{"compound": "Sc3SiCl3", "space_group": "I4_132", "method": "DFT-r2SCAN", "net magnetization [μ_B/atom]": 0.00}
{"compound": "Ga4Sb3As", "space_group": "I-42m", "method": "r2SCAN+rVV10", "net magnetization [μ_B/atom]": 0.00}
{"compound": "NaZrSe2", "space_group": "R-3m", "method": "DFT-r2SCAN", "net magnetization [μ_B/atom]": 0.00}
{"compound": "alpha-NaFeO2-type SrHfN2", "space_group": "R-3m", "method": "DFT-HSE06", "net magnetization [μ_B/atom]": 0.00}
{"compound": "ZnSnS2", "space_group": "P63mc", "method": "r2SCANh", "net magnetization [μ_B/atom]": 0.00}
{"compound": "WSeS", "space_group": "P-6m2", "method": "r2SCAN+rVV10", "net magnetization [μ_B/atom]": 0.00}
{"compound": "NaPrS2", "space_group": "P4/mmm", "method": "r2SCAN+rVV10", "remark": "4f moments left out", "net magnetization [μ_B/atom]": 0.00}
{"compound": "Ca2In13Sb", "space_group": "P4/mmm", "method": "r2SCAN+rVV10", "net magnetization [μ_B/atom]": 0.00}